{"formula": "CdLuNi4", "sg": "F-43m, no. 216", "case": "(111) facet, non-spin-polarized", "xc": "r²SCAN+rVV10", "γ_surf [J m-2]": 2.2}
{"formula": "SbVZr", "sg": "P4/nmm, no. 129", "xc": "r²SCAN+rVV10", "total magnetic moment per atom [μB per atom]": 0.0}
{"formula": "Si, doped with 10^19.8 cm⁻³ Ga, grown at 850 °C", "xc": "VASP (PBEsol with hybrid band edges)", "log10 of the hole concentration in cm⁻³": 19.80, "acceptor level above the valence band maximum [eV]": 0.0431, "μ − μ_sat [eV]": 0.205}
{"formula": "AsCu4KS4", "sg": "P2_1, no. 4", "xc": "PET-MAD corrected by r²SCAN, by classical dynamics", "remark": "an upper limit", "log Cu tracer diffusivity (or upper bound) in the defect-free crystal at 600 K [log₁₀ of cm²/s]": -8.51, "log10 partial ionic conductivity of copper at 600 K with no defects introduced (DFT-corrected force-field MD, value or upper bound) [S/cm]": -3.52}
{"formula": "AlMo6S8", "sg": "P1, no. 1", "case": "(01-1) facet", "xc": "DFT-r2SCAN", "γ_surf [J m-2]": 0.5}
{"formula": "TlIO4", "sg": "I41/a", "xc": "DFT-HSE06", "calculated electronic band gap [eV]": 2.9}
{"formula": "rocksalt sodium chloride", "lab value": "density = 2.16 g/cm³ (halite, 298 K), cohesive energy = 153.2 kcal/mol", "xc": "DFT-r2SCAN", "ρ [g/cc]": 2.20, "energy relative to competing phases [meV/atom]": -504, "cohesive energy E_c [eV atom⁻¹]": 3.28}
{"formula": "Cs4Zr6SbTe11", "sg": "Pm", "case": "(13-2) surface", "xc": "DFT-r2SCAN", "γ_surf [J m-2]": 0.2}